Computed values

Task: estimate the DFT (r2SCAN) result for RhGe₆₃ [#215].
Answer: modulus of elasticity in shear 48 GPa and modulus of elasticity 117 GPa